Calculated properties

CoGa2 [Fddd] by r²SCAN → wavelength of the reflectance dip 570 nm, minimum reflectance of the dip 39 %